First-principles data

| Formula | Space group | System | measured | Functional | Result |
|---|---|---|---|---|---|
| MgGeN2 (magnesium germanium nitride) | R-3m | -3% biaxial strain in the (10-10) plane | - | PBEsol on HSE06 bands + spin-orbit coupling | electron mobility at 300 K (mean over directions) 346.7 cm²/(V s); electron mobility at 300 K (in the strained plane, on average) 307.0 cm²/(V s); electron mobility at 300 K (normal to the strained plane) 426.1 cm²/(V s); hole mobility at 300 K (mean over directions) 48.94 cm²/(V s); hole mobility at 300 K (in the strained plane, on average) 65.09 cm²/(V s); hole mobility at 300 K (normal to the strained plane) 16.63 cm²/(V s) |
| AuCa2P | Fm-3m | - | - | PBEsol on HSE06 bands + spin-orbit coupling | electron mobility at 300 K (mean over directions) 579.9 cm²/(V s); hole mobility at 300 K (mean over directions) 1099 cm²/(V s) |
| ordered In0.25Al0.75N | R3m | +3.6% biaxial strain in the (0001) plane | - | PBEsol on HSE06 bands + spin-orbit coupling | electron mobility at 300 K (mean over directions) 839.2 cm²/(V s); electron mobility at 300 K (in the strained plane, on average) 867.5 cm²/(V s); electron mobility at 300 K (normal to the strained plane) 782.8 cm²/(V s); hole mobility at 300 K (mean over directions) 25.59 cm²/(V s); hole mobility at 300 K (in the strained plane, on average) 38.36 cm²/(V s); hole mobility at 300 K (normal to the strained plane) 0.064 cm²/(V s) |
| TlRbS | P3m1 | - | - | PBEsol on HSE06 bands + spin-orbit coupling | electron mobility at 300 K (mean over directions) 85.22 cm²/(V s); electron mobility at 300 K (in the basal plane) 85.09 cm²/(V s); electron mobility at 300 K (along c) 85.50 cm²/(V s) |
| h-boron nitride | - | +1.2% uniaxial strain along [1-100] | unstrained BN (hexagonal (h-BN), P63/mmc): hole mobility 20 cm²/(V s); unstrained BN (hexagonal, P63/mmc): electron mobility 50 cm²/(V s) | PBEsol on HSE06 bands + spin-orbit coupling | electron mobility at 300 K (mean over directions) 50.41 cm²/(V s); electron mobility at 300 K (along the stress) 112.8 cm²/(V s); electron mobility at 300 K (across the stress, on average) 19.21 cm²/(V s); hole mobility at 300 K (mean over directions) 90.61 cm²/(V s); hole mobility at 300 K (along the stress) 105.3 cm²/(V s); hole mobility at 300 K (across the stress, on average) 83.26 cm²/(V s) |
| ordered Sc0.5Ga0.25Al0.25N | P2/m | - | - | PBEsol on HSE06 bands + spin-orbit coupling | electron mobility at 300 K (mean over directions) 333.4 cm²/(V s); electron mobility at 300 K (along the stress) 296.9 cm²/(V s); electron mobility at 300 K (across the stress, on average) 351.7 cm²/(V s); hole mobility at 300 K (mean over directions) 171.0 cm²/(V s); hole mobility at 300 K (along the stress) 348.0 cm²/(V s); hole mobility at 300 K (across the stress, on average) 82.56 cm²/(V s) |
| ordered Sn0.5Si0.5O2 | Cmmm | -3% biaxial strain in the (001) plane | - | PBEsol on HSE06 bands + spin-orbit coupling | electron mobility at 300 K (mean over directions) 268.3 cm²/(V s); electron mobility at 300 K (in the strained plane, on average) 244.7 cm²/(V s); electron mobility at 300 K (normal to the strained plane) 315.6 cm²/(V s) |
| ordered Mg0.5Zn0.5Se | P-4m2 | +0.75% biaxial strain in the (001) plane | - | PBEsol on HSE06 bands + spin-orbit coupling | electron mobility at 300 K (mean over directions) 433.8 cm²/(V s); electron mobility at 300 K (in the strained plane, on average) 434.7 cm²/(V s); electron mobility at 300 K (normal to the strained plane) 432.1 cm²/(V s); hole mobility at 300 K (mean over directions) 31.25 cm²/(V s); hole mobility at 300 K (in the strained plane, on average) 29.84 cm²/(V s); hole mobility at 300 K (normal to the strained plane) 34.06 cm²/(V s) |